Simulation summary

Crystal & Space group & Theory & Result \\
\hline
ScRh3Al2 & P4/mmm & r²SCAN & interband part of Im ε(ω) at a photon energy of 0.5 eV 51; interband part of Im ε(ω) at a photon energy of 0.75 eV 39; interband part of Im ε(ω) at a photon energy of 1 eV 32; interband part of Im ε(ω) at a photon energy of 1.25 eV 28; interband part of Im ε(ω) at a photon energy of 1.5 eV 21; interband part of Im ε(ω) at a photon energy of 2 eV 14 \\
MgCuAu6 & P4/mmm & r²SCAN & interband part of Im ε(ω) at a photon energy of 0.5 eV 97; interband part of Im ε(ω) at a photon energy of 0.75 eV 29; interband part of Im ε(ω) at a photon energy of 1 eV 13; interband part of Im ε(ω) at a photon energy of 1.25 eV 7.9; interband part of Im ε(ω) at a photon energy of 1.5 eV 5.3; interband part of Im ε(ω) at a photon energy of 2 eV 3.1 \\
GaZn4Pd3Sr2 & P-4m2 & r²SCAN & interband part of Im ε(ω) at a photon energy of 0.5 eV 58; interband part of Im ε(ω) at a photon energy of 0.75 eV 57; interband part of Im ε(ω) at a photon energy of 1 eV 42; interband part of Im ε(ω) at a photon energy of 1.25 eV 24; interband part of Im ε(ω) at a photon energy of 1.5 eV 25; interband part of Im ε(ω) at a photon energy of 2 eV 14 \\
Ca5Ni2As & I4/mcm & r²SCAN & interband part of Im ε(ω) at a photon energy of 3 eV 9.8; interband part of Im ε(ω) at a photon energy of 5 eV 3.8 \\